Calculated properties

r2SCAN+rVV10 predicts that PbReO4Cl in P63/m has a formation energy of -1.6 eV/atom.